DFT results

Formula	Symmetry	Case	Functional	Remark	Result
(001)-oriented wolframite-type NiMoO4 surface	-	9.7 Å film	GGA-PBEsol	not the ground state	surface energy σ 1.13 J m-2
Y3Pt2AgIn3	P31m	neutral In interstitial, 27-atom cell	r²SCAN+SOC	-	average DOS within approximately ±0.4 eV of the Fermi level 0.387 states/eV per atom
Heusler TiCo2Al	-	W_Al defect, 1 in 8	r2SCAN meta-GGA	-	substitution energy 1.95 eV
(001)-oriented ScGaO3 surface	#15	10.6 Å film	HSE06 hybrid DFT	-	ionization potential (IP) 7.31 eV
RuAl2	Fddd	(010) surface, 6.0 Å film	r2SCAN meta-GGA	-	work function 4.81 eV
Ti4Cu2O	#227	Cr_Ti defect (6-fold site), 1 in 16	HSE06 hybrid DFT	-	average DOS within approximately ±0.4 eV of the Fermi level 0.389 states/eV per atom; spin polarisation of the electronic states near the Fermi level 9.32 %; M_tot per cell 12.61 μ_B; highest spin moment of any atom 3.486 μ_B
Li2B2S5	#63	Sb_S defect (site 1 of 3), 1 in 30	DD-RSH-CAM	-	calculated energy gap between occupied and unoccupied states 2.448 eV; M_tot per cell 1 μ_B; highest spin moment of any atom 0.191 μ_B
Pd3Nb6S16Br2	#1	middle pair	HSE06+D3(BJ)	-	average DOS within approximately ±0.4 eV of the Fermi level 0.163 states/eV per atom
(010)-oriented Ag2SnTe3 surface	#43	20.3 Å film	GGA-PBEsol	doubtful: the gap is so narrow that the bands may be crossed or inverted	calculated smallest direct gap 0.145 eV
InGa2Te3	#12	sheet, 2 layers	PET-OMAD-S+D3(BJ) (machine-learned potential)	-	cleavage energy 0.51 J m-2
ZnHfN2	#43	-	GGA-PBEsol	doubtful: it relaxed to a cell whose proportions differ from the given one's by over 8%	onset energy of strong light absorption (abs. coeff. 10/μm) 3.445 eV; power reflection coefficient at 589 nm 23.46 %; index of refraction at 589 nm 2.879; extinction coefficient κ (λ = 589 nm) 0.000; index of refraction at 193 nm 1.979; extinction coefficient κ (λ = 193 nm) 2.331
MgBe2P2	#164	-	SCAN	doubtful: it includes the strain energy of another functional's geometry	formation energy from the elements -0.59 eV per atom
FeAl2B2	#127	neutral B_i defect, 40-atom cell, from the pure elements	HSE06 hybrid DFT	doubtful: it includes the strain energy of another functional's geometry	energy of formation 1.39 eV
NbV2Mo	#123	-	GGA-PBEsol	-	average DOS within approximately ±0.4 eV of the Fermi level 1.244 states/eV per atom
(100)-oriented SrLaNiO4 surface	#107	9.5 Å film	optPBE-vdW	doubtful	work function 3.97 eV
CaNi3Si2	#191	Ge_Si defect, 1 in 12	PET-OMat-S (machine-learned potential)	-	substitution energy 0.48 eV
BaIrRhP2	I-4m2	(100) surface, 5.9 Å film	r2SCAN meta-GGA	-	average DOS within approximately ±0.2 eV of the Fermi level 0.489 states/eV per atom
(11-20)-oriented TaFeB4 surface	#191	6.2 Å film	r2SCAN meta-GGA	doubtful: the cells may be in different spin or electronic states, so their differences needn't come from the stated change	average DOS within approximately ±0.2 eV of the Fermi level 0.336 states/eV per atom
Au3Ag5In4	#156	neutral v_In defect (site 3 of 4), 48-atom cell, from the pure elements	r²SCAN+D3(BJ)-ATM	-	energy of formation 0.05 eV
(110)-oriented YSc4 surface	#139	7.0 Å film	GGA-PBEsol	-	average DOS within approximately ±0.2 eV of the Fermi level 2.637 states/eV per atom
Ta3MoC2	#156	neutral v_Mo defect, 24-atom cell, from the pure elements	MS0	doubtful: it includes the strain energy of another functional's geometry	energy of formation 4.04 eV
MnPd2Ga	-	(100) film, about 8 Å thick ({110} on the underlying tetragonal axes), with Cd for the outermost Ga	r2SCAN meta-GGA	-	highest spin moment of any atom 4.392 μ_B
Pd2P2O7	#15	Au_Pd defect (site 2 of 2), 1 in 8	PET-OMat-S (machine-learned potential)	-	substitution energy 1.03 eV
Sr3HfGe2O9	P-3m1	Bi substituting for Ge, 1 in 6	r²SCAN+D3(BJ)-ATM	-	M_tot per cell 0.927 μ_B; highest spin moment of any atom 0.158 μ_B